Computed values

Task: estimate the r2SCAN meta-GGA result for lanthanum fluoroselenide (space group P6_3mc).
Answer: lowest optical-branch frequency at the BZ center (negative for an imaginary mode) 28.68 1/cm, ⟨ε_∞⟩ 4.666, directionally averaged long-wavelength refractive index 2.160 and birefringence (n_e − n_o) 0.131

Task: estimate the DFT-LDA result for Fe7Co (space group Fm-3m) (remark: doubtful).
Answer: net magnetization 0.00 μB per atom

Q: What does HSE06 hybrid DFT give for Ga2In2Cd4SrBa (space group Amm2)?
A: The calculated energy band gap is 0.00 eV.

Task: estimate the OFR2 result for TiZr7C2N2 (space group Imm2).
Answer: calculated energy band gap 0.00 eV